Simulation summary

Calculations on gaseous YCp3 (name: tris(cyclopentadienyl)yttrium) with ωB97X-D3(BJ) yield a distance from the Y centre to the nearest ligand C atom of 2.644 Å, a maximum centre-to-ligand Y–C distance of 2.695 Å and a Cp–Y–Cp bond angle of 120 degrees.